DFT results

* B2 ScZn [Pm-3m]: DFT-r2SCAN Sc-projected mean phonon frequency 186 cm^-1, Zn-projected mean phonon frequency 122 cm^-1
* Gd<sub>2</sub>GeCl<sub>2</sub> [P-3m1], at 600 K: r2SCAN+rVV10 κ<sub>L</sub> along a in a single 100 nm grain 3.1 W/m·K, lattice thermal conductivity κ<sub>L</sub> of an individual 100 nm crystallite along the b axis 3.1 W/m·K, κ<sub>L</sub> along c in a single 100 nm grain 0.36 W/m·K
* Mo2SeS3 [P-6m2]: r2SCAN+rVV10 and r2SCAN (remark: signs depend on the cell's orientation) piezoelectric constant e<sub>22</sub> 0.00 C m⁻²
* triclinic WO<sub>3</sub> [P-1], p-type conduction: r2SCAN + spin-orbit coupling peak thermoelectric power factor per relaxation time at 300 K 20 ×10¹⁰ W/(m K² s), peak thermoelectric power factor per relaxation time at 600 K 48 ×10¹⁰ W/(m K² s), peak thermoelectric power factor per relaxation time at 900 K 63 ×10¹⁰ W/(m K² s)
* HfLa<sub>2</sub>O<sub>5</sub> [Pnma]: DFT-r2SCAN frequency of the highest polar LO mode 755 cm^-1
* Ca2H3Br [P-3m1]: DFT-r2SCAN theoretical E<sub>g</sub>^dir 2.55 eV
* Ru2SbAs3 [Pm], electrons: HSE06 + spin-orbit coupling maximum power factor divided by relaxation time at 600 K with a Seebeck coefficient magnitude of at least 100 μV/K 26 ×10¹⁰ W/(m K² s)
* GaCo<sub>2</sub>Nb<sub>2</sub>Sb [I-42d]: DFT-r2SCAN Fröhlich coupling constant α for holes 0.243, binding energy of the hole polaron 9.8 meV, polaronic hole mass 0.65 m_0, mean LO phonon frequency ω<sub>LO</sub> 40 meV
* Al<sub>2</sub>SiO<sub>5</sub> [Pnnm]: DFT-r2SCAN Fröhlich α for holes 5.5, electron polaron coupling constant α 1.9
* Ba2Mg2As3 [C2/m]: r2SCAN and r2SCAN+rVV10 ε<sub>s</sub> 16
* GeTe<sub>2</sub>O<sub>6</sub> [P2<sub>1</sub>/c]: DFT-r2SCAN root-mean-square displacement of Ge along one axis at 298 K 0.081 Å, root-mean-square displacement of Te along one axis at 298 K 0.087 Å, root-mean-square displacement of O along one axis at 298 K 0.102 Å
* PdCuO<sub>2</sub> [Pmna], at 600 K: DFT-r2SCAN 50% thermal conductivity accumulation frequency 75 cm^-1, 90% thermal conductivity accumulation frequency 176 cm^-1